DFT results

formula  space group  system  method  result
TaNb₅C₆  P6̄m2, hexagonal  -  PET-OMAD-S (machine-learned potential)  min. optical phonon freq. at Γ (imag. as negative) 54.46 cm⁻¹
ordered Sn₀.₂₅Si₀.₇₅  P3m1, trigonal  +0.8% uniaxial strain along [11-20]  GFN1-xTB (tight binding)  min. optical phonon freq. at Γ (imag. as negative) 54.04 cm⁻¹
greenockite (CdS)  -  +1% uniaxial strain along [11-20]  PBEsol  min. optical phonon freq. at Γ (imag. as negative) 41.71 cm⁻¹
TlAlSSe  R3m, rhombohedral  +1.5% biaxial strain in the (0001) plane  PBEsol  min. optical phonon freq. at Γ (imag. as negative) 45.42 cm⁻¹
SrPbZrTiO₆  I4̄, tetragonal  -  SevenNet-l3i5 (machine-learned potential)  min. optical phonon freq. at Γ (imag. as negative) -55.47 cm⁻¹
α-Ti  -  +1% uniaxial strain along [1-100]  MEAM (force field)  min. optical phonon freq. at Γ (imag. as negative) 170.7 cm⁻¹
AlGaO₃  R3c, rhombohedral  -2% biaxial strain in the (11-20) plane  PBEsol  min. optical phonon freq. at Γ (imag. as negative) 195.6 cm⁻¹; average ε_∞ 3.762; n_∞ (orientational average) 1.940
Cs₂TeBrF₆  Fm3̄m, cubic  -  PET-MAD-S 1.6 (machine-learned potential)  min. optical phonon freq. at Γ (imag. as negative) -72.52 cm⁻¹
ordered Cd₀.₅Zn₀.₅Se  P6₃mc, hexagonal  on the lattice of HgZnSe2  PET-MAD-S 1.6 (machine-learned potential)  min. optical phonon freq. at Γ (imag. as negative) 31.45 cm⁻¹
Cd2C  Fm-3m  -  PBEsol  min. optical phonon freq. at Γ (imag. as negative) 143.3 cm⁻¹
Y3Al5N8  Cm  -  PET-OMat-S (machine-learned potential)  min. optical phonon freq. at Γ (imag. as negative) 93.78 cm⁻¹
K₂Mg₂PSb  P3m1, trigonal  -  PBE  min. optical phonon freq. at Γ (imag. as negative) 21.82 cm⁻¹
ordered Ta₀.₅Nb₀.₅Ni₃  P4/mmm, tetragonal  -  PET-OMat-S (machine-learned potential)  min. optical phonon freq. at Γ (imag. as negative) 112.2 cm⁻¹
marcasite-type OsP₂  -  +2% uniaxial strain along [100], other dimensions held  PBEsol  min. optical phonon freq. at Γ (imag. as negative) 151.0 cm⁻¹
ordered W₀.₅Mo₀.₅Se₂  -  sheet  r²SCAN  min. optical phonon freq. at Γ (imag. as negative) 104.0 cm⁻¹
wurtzite InSb  P6₃mc, hexagonal  +2% biaxial strain in the (10-10) plane, other dimensions held  PBE  min. optical phonon freq. at Γ (imag. as negative) 31.95 cm⁻¹